Q: What does PBEsol+SOC give for the (100) surface plane of ErPt in Pnma (3.5-Å-thick slab)?
A: The N(E) within ~0.2 eV of E_F is 4.009 states/eV per atom, the highest spin moment of any atom is 2.336 μ_B and the maximum absolute local orbital moment is 3.226 μ_B.